Computed values

## Ag at the Σ7 (111) twist grain boundary in fcc Cu, substituting for Cu, 0.86 solute atoms per nm²
PBEsol + Landauer transport results
remark: the same calculation in r2SCAN missed its lab check on pure metals' clean boundaries; the solute changed the boundary's structure; may not be converged
segregation-induced change in GB specific resistance: 0.002 fΩ m²
areal resistance: 0.108 fΩ m²
mean electron reflection probability: 10.7 %
area-normalized Landauer conductance: 0.9950 ×10¹⁵ S/m²